Computed values

1. CuAlI4 [I-4], In substituting for Al, 1 in 5: AM05 (remark: doubtful: it includes the strain energy of another functional's geometry) substitution energy 0.54 eV
2. AuSbSe3Sr [P21/m], Y at the Sr position, 1 in 4: DFT-r2SCAN substitution energy 0.10 eV
3. Ga3Al3P4As2 [Cm], Ge substituting for Ga (site 3 of 3), 1 in 9: DFT-HSE06 (remark: doubtful: it includes the strain energy of another functional's geometry) substitution energy 1.90 eV
4. As2InK2Na [C2/c], Ge at the As position, 1 in 8: AM05 (remark: doubtful: it includes the strain energy of another functional's geometry) substitution energy 1.56 eV
5. WAl12 [Im-3], Sr substituting for W, 1 in 4: DFT-r2SCAN substitution energy 4.87 eV
6. CuB4O7 [Cmcm], Ge substituting for B (site 2 of 2), 1 in 16: DFT-PBEsol substitution energy 3.49 eV
7. delafossite silver indium oxide, Rh at the Ag position, 1 in 7: DFT-PBEsol substitution energy 1.88 eV
8. Ba2GaInO5 [Ima2], Zn at the Ga position, 1 in 4: DFT-r2SCAN (remark: doubtful: it includes the strain energy of another functional's geometry) substitution energy 2.99 eV